First-principles data

Compound, Symmetry, Method, Remark, Onset of direct absorption at 1 per μm [eV], Theoretical onset above band gap [eV], Onset of direct absorption at 10 per μm [eV], Direct absorption at 589 nm [per μm], Efficiency of an ideal solar cell 0.5 μm thick by direct absorption [%]
Pb2As3O6Cl, Pnma, r2SCAN+rVV10 shifted to the HSE06 gap, -, 4.64, 0.09, 5.07, 0.00, 0.0
potassium strontium bismuth chloride KSrBiCl6, P-31c, r2SCAN+rVV10 shifted to the HSE06 gap, -, 5.30, 0.02, 5.34, 0.00, 0.0
cesium lanthanum yttrium oxide Cs4La3YO8, R-3m, r2SCAN shifted to the HSE06 gap, -, 4.10, 0.27, 5.79, 0.00, 0.0
ErOBr, P4/nmm, r2SCAN+rVV10 shifted to the HSE06 gap, 4f levels left out, 6.01, 0.43, 6.46, 0.00, 0.0